Simulation summary

orthorhombic In<sub>7</sub>As<sub>5</sub>Sb<sub>2</sub> in Immm, orthorhombic, neutral Sb vacancy (V<sub>Sb</sub>), 28-atom cell, from the pure elements / MACE-MPA-0 (machine-learned potential) / formation energy 0.13 eV
PdTeO3 in P21/m / DFT-HSE06 / calculated widest gap near the Fermi level 2.047 eV / calculated gap between filled and empty levels 2.047 eV